Computed values

When tetragonal La4AuZn3 (space group P4/mmm) is calculated with r2SCAN, the formation energy from the elements is -0.46 eV per atom.
When trigonal Li2HfCl6 (lithium hexachlorohafnate) (space group P-31c) is calculated with r2SCAN+rVV10, the V/N is 22.2 Å^3/atom.
We ran r2SCAN on orthorhombic Y4Pd3Sn (space group Pmm2) and found that its hyperbolic bandwidth is 0.00 eV and its average interband ε₂ between 800 and 2500 nm is 29.
We ran r2SCAN on Zr3MnFe8 (space group R3m) and found that its DOS(EF) is 0.40 per eV per atom.
We ran r2SCAN on monoclinic La4Ni2Ag3 (space group P2/m) and found that its Vzz(Ni) is 5.42 ×10²¹ V/m², its asymmetry parameter of the electric field gradient at Ni is 0.40, its magnitude of the Ni quadrupole coupling constant is 21.2 MHz and its highest nuclear quadrupole resonance frequency of nickel is 10.9 MHz.
We ran r2SCAN on monoclinic Sc4Mn2In3C3 (space group C2/c) and found that its net spin moment is 0.00 μB per atom.
We ran r2SCAN on triclinic Ag5In2Sn2 (space group P-1) and found that its worst-axis resistivity scaling figure of merit ρ0 × λ is 21.3 ×10⁻¹⁶ Ω m².
When triclinic BaMnSn2F8 (space group P-1) is calculated with HSE06, the computed lowest direct bandgap is 4.61 eV and the computed band gap with SOC is 4.50 eV.
When trigonal CaHf2P3 (space group P-3m1) is calculated with r2SCAN, the formation energy from the elements is -1.45 eV per atom.
When monoclinic FeNi5 (space group C2/m) is calculated with r2SCAN, the worst-axis resistivity scaling figure of merit ρ0 × λ is 8.92 ×10⁻¹⁶ Ω m² and the transport spin polarization is 66 %.
When BiMo2S2 (space group P21/m) is calculated with r2SCAN, the formation energy from the elements is -0.51 eV per atom.
When orthorhombic MgAg3Zn2 (space group Cmmm) is calculated with r2SCAN, the incompressibility is 92 GPa.
We ran r2SCAN on hexagonal Ca5(PO4)3 (space group P63/m) and found that its lightness in the CIE L*a*b* color space is 35, its CIE 1976 a* coordinate is 2, its CIE b* is -14 and its chroma (C*ab) is 14.
When Cs3GeSe3 (space group C2/c) is calculated with r2SCAN+rVV10, the formation energy from the elements is -1.21 eV per atom.
We ran r2SCAN+rVV10 on monoclinic Cd3Ge5Cl16 (space group Cm) and found that its formation energy from the elements is -1.08 eV per atom.
When LuNi2Si2 (space group I4/mmm) is calculated with r2SCAN, the incompressibility is 153 GPa.